Simulation summary

interstitial chlorine in amorphous InGaZnO4 quenched at 270 K/ps, charge -1, as a chloride ion, with Cl bonded to Zn at 2.27 Å, Zn at 2.31 Å, Zn at 2.80 Å; DFT (r2SCAN) (remark: a learned potential made the glass); maximum harmonic wavenumber ν̃_max of the defect atoms, host held fixed 302 cm⁻¹; net atomic charge of that Cl from Bader analysis -0.66 e